Benchmark for hexagonal Y(OH)3 (P63/m)

Formation energy: calculated: r2SCAN+rVV10 -2.151 eV/atom; HSE06 -2.065 eV/atom; r²SCAN -2.104 eV/atom; PBE -1.954 eV/atom; SevenNet-0 (machine-learned potential) -1.99 eV/atom; PBEsol -2.054 eV/atom; SevenNet-l3i5+D3(BJ) (machine-learned potential) -1.995 eV/atom; LDA -2.374 eV/atom; MACE-MPA-0 (machine-learned potential) -2.103 eV/atom | experiment: -1435 kJ/mol, or -2.125 eV/atom (formation enthalpy, 298 K); -338 kcal/mol, or -2.09 eV/atom (formation enthalpy)
Lattice constant a: calculated: HSE06 6.295 Å; PBEsol 6.227 Å; PBE 6.356 Å; r²SCAN 6.268 Å | experiment: 6.245 Å (hexagonal)
Lattice constant c: calculated: PBEsol 3.49 Å; PBE 3.539 Å; r²SCAN 3.53 Å; HSE06 3.516 Å | experiment: 3.547 Å (hexagonal)